Compound	Space group	Method	Remark	Result
ZrCd2Al	Fm-3m	SevenNet-l3i5 (machine-learned potential)	doubtful: the cell is unstable against strain in DFT	C11 65.19 GPa; C12 92.85 GPa; C44 22.35 GPa
Y3TiN4	Pm-3m	PBEsol	doubtful	average DOS within approximately ±0.4 eV of the Fermi level 0.202 states/eV per atom